[DFT (r2SCAN)] La3Ga4Ge2 [C2/m]: C44 = 50.2 GPa, C55 = 42.9 GPa, C66 = 77.1 GPa, C15 = -13.2 GPa, C25 = -0.4 GPa, C35 = -18.5 GPa
[DFT (r2SCAN)] ZnBe2Se3 [Cc]: C11 = 144 GPa, C12 = 44.7 GPa, C13 = 34.9 GPa, C22 = 145 GPa, C23 = 35.1 GPa, C33 = 150 GPa